First-principles data

Formula; Symmetry; System; Method; Remark; Result
a single Mo adatom on Ru(0001) with Zn in a quarter of its top layer; -; -; PBEsol; "not checked against measurements; the added element's arrangement is assumed"; activation energy for adatom hopping along the easiest direction 1.655 eV
amorphous HfO2 with 6.7×10¹⁴ OH/cm²; -; "reaction O-H* + Ru(EtCp)2 → O-Ru(EtCp)* + EtCpH (Ru(EtCp)2 = bis(ethylcyclopentadienyl)ruthenium) at a full inhibitor layer of (dimethylamino)trimethylsilane (bound by SiMe3(NMe2) + H* → SiC3H9* + C2H7N; 2.5 per nm²), less one molecule per cell,, 1.19 nm² of surface per supercell"; optB88-vdW//r²SCAN+rVV10; "not checked against measurements; one patch of a glass that a learned potential made"; "reaction energy from the separated reactants to the adsorbed products 0.52 eV; ΔE_rxn (separated reactants → separated products) 1.12 eV"
K2Ni12As7; P-6; at the r2SCAN equilibrium geometry; r²SCAN + spin-orbit coupling; -; "resistivity–mean free path product for transport along a, constant-λ approximation 42.1 ×10⁻¹⁶ Ω m²; resistivity–mean free path product for transport along c, constant-λ approximation 10.5 ×10⁻¹⁶ Ω m²; resistivity × mean free path (constant MFP, based on direction-averaged conductivity) 21.0 ×10⁻¹⁶ Ω m²"
gaseous SiF3(OAc); -; name: (acetato)trifluorosilane; ωB97M-V without VV10//ωB97X-D3(BJ); -; dipole moment μ 3.16 D
gas-phase reaction Zn(iPr)Cl → ZnHCl + propene; -; -; CCSD(T)//PBE0-D3(BJ); not checked against measurements; Δ‡H at 298 K (one step) 215.6 kJ/mol
HF on a fluorinated bixbyite In2O3(111) slab with 10.1 surface F per nm²; -; molecular adsorption, coverage 0.56 nm⁻²; r²SCAN+rVV10; "not checked against measurements; one of several forms of this termination"; adsorption energy, negative when adsorption is favourable -1.19 eV
α-In2Se3/α-In2Se3 bilayer (top layer fourfold side down, bottom layer fourfold side up) undergoing interlayer translation from AcBbA BcCaB to AcBbA CaAbC; -; in-plane lattice strained +4% along both axes, site letters run upward, cations lowercase and anions uppercase; LDA; not checked against measurements; "strained lattice constant a (fixed at the isolated layer's value at this strain) 4.141 Å; change in the electrostatic potential discontinuity, top-side minus bottom-side vacuum -49.8 mV; 2D ferroelectric polarization (half the magnitude of the out-of-plane dipole change per area on switching) 0.220 pC/m; maximum shear stress along the interlayer sliding path 444 MPa; monolayer 2D elastic constant C11 54.8 N/m; monolayer 2D elastic constant C12 19.8 N/m"
the reaction SiH2Br* → SiHBr* + H* on Si-terminated TaSi2(10-12); -; -; rev-vdW-DF2; further bonds break past the saddle; "transition-state Si–H bond length for the bond being broken 2.04 Å; ν‡ (magnitude of the imaginary frequency, fixed slab) 397 cm⁻¹; total net Bader charge of the adsorbed species in the TS geometry -0.76 e"
Si4O5N2/Si(001); -; Si dangling bond (backed by three Si, a model of the Pb1 centre) with N in place of the Si near the interface, in the silicon, 1.1 Å away from interface 2; HISS; "one site in one model; shallow levels aren't counted"; stable charge q for E_V ≤ E_F ≤ E_C of Si 0.00 e
one In atom on suspended single-layer 1H-MoSe2 with one O substituting for Se on the upper side; -; -; r²SCAN+rVV10; this method missed its lab check; "adsorption energy at the most stable site, relative to the isolated atom (positive = bound) 1.80 eV; saddle-point energy for permeation relative to the free atom 3.45 eV; formation energy at the most stable site, referenced to bulk In 0.85 eV; formation energy of the pass-through transition state, referenced to bulk In 6.09 eV; relative energy of the deepest site (zero: adatom on pristine sheet) -0.59 eV; transition-state energy for passing through the sheet, relative to an adatom on the pristine sheet 4.66 eV"
Al; Fm-3m; cleavage along a (111) plane decorated with H interstitials, Γ_H = 7.26 nm⁻² (1 per 2 primitive 2D cells), cell charge q = 0, cleaved between atomic planes spaced by 2.30 Å; r²SCAN; -; traction at a rigid opening displacement of 2.2 Å 1.96 GPa
a-Si3N4 slab terminated by NH2 (4.3 nm⁻²) and NH (4.3 nm⁻²); -; "reaction N-H* + MoO2Cl2 → N-MoO2Cl* + HCl at a full inhibitor layer of CF3C2H4SH (bound by CF3C2H4SH + NH2* → C3H4SF3* + NH3; 3.4 per nm²), 1.16 nm² of surface per supercell"; r²SCAN+rVV10; "not checked against measurements; an unconfirmed saddle; its edge-sharing tetrahedra may be unusually reactive; one patch of a glass that a learned potential made; the slab has a lower form"; "saddle-point energy relative to the isolated reactants 0.87 eV; ΔE‡ (from the adsorbed state) 1.43 eV"
amorphous 3:1:2 indium-gallium-zinc oxide; -; "O atom (neighbours Zn at 2.04 Å (which has 5 O), Zn at 2.05 Å (5 O), In at 2.12 Å (3 O), In at 2.20 Å (6 O); 2.85 Å from the defect) at an O vacancy holding one H (charge 0; as H on metal; the missing O was bonded to 3 In; nearest metals In at 2.0 Å, In at 2.2 Å, In at 2.4 Å, Zn at 3.4 Å and Zn at 3.5 Å)"; r²SCAN; "not checked against measurements; a learned potential made the glass; it may ionize in a larger cell; this form is never the stable one in HSE06"; "¹⁷O isotropic hyperfine coupling constant -45.6 MHz; smallest-magnitude principal value of the ¹⁷O hyperfine tensor -36.9 MHz; intermediate-magnitude principal component of the oxygen-17 hyperfine interaction -37.1 MHz; largest-magnitude principal component of the oxygen-17 hyperfine interaction -62.6 MHz"
gas-phase reaction Fe(iPrCp)2 → Fe(iPrCp) + iPrCp; -; -; PBE0-D3(BJ); -; "min. d(Fe-C) to the dissociating ligand, reactant structure 2.032 Å; maximum Fe-C distance to the leaving ligand in the reactant 2.052 Å; total Mayer-Wiberg bond order to the leaving ligand 1.64; net Bader charge on the leaving group in the reactant -0.39 e; unrelaxed electronic dissociation energy 496 kJ/mol"
AlN(10-10), with one NH2 on each top Al and one H on each top N; -; loss peak (mostly the N-H stretch of weakly hydrogen-bonded NH bonded to three Al) in the infrared difference spectrum (after less before, reacting groups only, field normal to the surface, 20 cm-1 line width) of the step N-H* + SiMe3(NMe2) → N-SiMe3* + HNMe2, 0.9 nm² cell; r²SCAN+rVV10; the product may have lower forms; harmonic vibrational wavenumber ν̃ 3299 cm⁻¹
gaseous Si(OEt)4⁺; -; doublet, cation of: tetraethoxysilane (TEOS); ωB97X-D3(BJ); -; "Hirshfeld atomic charge of Si 0.59 e; least positive Hirshfeld charge on one ethoxo ligand -0.02 e; most positive Hirshfeld charge on one ethoxo ligand 0.45 e; Hirshfeld spin population ρ_spin(Si) 0.01; lowest Hirshfeld spin population on one ethoxo ligand 0.00; highest Hirshfeld spin population on one ethoxo ligand 0.90"
reaction Al(iPr-amd)(CH3)2* → Al(iPr-amd)(CH3)* + CH3* on Al-terminated θ-CuAl2(001); -; iPr-amd: N,N'-diisopropylacetamidinate; optB88-vdW//rev-vdW-DF2; "the same calculation in rev-vdW-DF2 missed its lab check; the barrier may be too low, as DFT didn't follow the whole path"; "energy barrier for the surface reaction from the adsorbed initial state 0.41 eV; E_TS − E(gas-phase reactant) -0.76 eV"
Hf_Mo in free-standing monolayer 2H-MoTe2; -; -; rev-vdW-DF2; such values missed their lab check; "E(-/2-) - E_VBM 1.06 eV; E_CBM - E(-/2-) 0.05 eV; ε(-1/-2) vs. vacuum -4.02 eV"
wurtzite Al0.75Sc0.25N with In on 8.33% of the cation sites; -; stress-free, one quasi-random Al32Sc12In4N48 cell; r²SCAN; the same calculation in r2SCAN+rVV10 missed its lab check; electromechanical coupling coefficient k_t² 12.8 %
cyclopentadiene adsorbed on Al/Rh-terminated RhAl(110); -; -; detailed balance with unit sticking on optB88-vdW//rev-vdW-DF2; the same calculation in rev-vdW-DF2 missed its lab check on binding energies; "common logarithm of the desorption rate coefficient k_des in s⁻¹ at 200 °C 2.7; common logarithm of the desorption rate coefficient k_des in s⁻¹ at 300 °C 5.4; common logarithm of the desorption rate coefficient k_des in s⁻¹ at 400 °C 7.2"
amorphous In-Ga-Zn oxide (In:Ga:Zn = 1:3:6); -; "Ga atom (bonded to 4 O; 2.62 Å from the defect) at interstitial H (charge +1; as a hydroxyl; nearest metals Ga at 2.4 Å, Zn at 2.4 Å, Ga at 2.6 Å, In at 2.9 Å and Ga at 3.1 Å)"; HSE06 on r²SCAN geometries; "such values missed their lab check; a learned potential made the glass"; ⁷¹Ga quadrupolar coupling constant C_Q -17.0 MHz
bare α-Al2O3(0001); -; "surface Al atom (bonded to 3 O, and to C of the adsorbate; 0.4 Å above the adsorbate-free surface's top heavy atom) beside intact adsorbed pyrrole, coverage 0.73 per nm²"; r²SCAN on r²SCAN+rVV10 geometries; -; "Bader charge on Al in the ground state 2.45 e; QTAIM charge of Al in the presence of the core hole, including the hole's charge 2.80 e"
a-In-Ga-O (cation ratio In:Ga = 1:1); -; "O atom (bonded to 3 Ga; 3.42 Å from the defect) at an O vacancy holding two H (charge +2; as one H on metal and a hydroxyl; the missing O was bonded to 1 In and 2 Ga; nearest metals Ga at 1.6 Å, In at 2.1 Å, Ga at 2.7 Å, Ga at 3.0 Å and In at 3.2 Å)"; HSE06 on r²SCAN geometries; "such values missed their lab check; a learned potential made the glass"; ¹⁷O QCC (C_Q) 5.57 MHz
aqueous cleavage of the Si-O bond of Si(OH)2F-OSi(OH)3 (a cluster model of SiO2) by water (helped by acetic acid); -; 3 additional explicit H₂O, etchant at 1 mol L⁻¹, associative reaction path; ωB97M-V/C-PCM//B3LYP-D4; this method missed its lab check; relative Gibbs energy of the post-reaction complex (25 °C, separated reactants as zero) 24.7 kJ/mol